First-principles data

r²SCAN ΔSCF on r²SCAN+rVV10 geometries predicts that a surface Hf atom (bonded to 6 O, and to O of the adsorbate; 1.5 Å below the adsorbate-free surface's top heavy atom) beside the adsorbed product of the step O-ZnEt* + H2O → O-Zn(OH)* + C2H6 (earlier: ZnEt2 binds at O-H and loses Et as C2H6) on hydroxylated monoclinic HfO2(-111), with 2.3 terminal OH and 2.3 bridging OH per nm² (coverage 0.76 per nm²) (remark: its lab check passed, but had no case like this; the product may have lower forms; less sure for a transition metal in a compound) has a Hf 4f7/2 core-level shift with respect to the substrate line of 0.13 eV, a Hf 4f7/2 initial-state shift vs. the substrate line of 0.01 eV and a Hf 4f7/2 core-level shift from the substrate line (final-state part only) of 0.12 eV.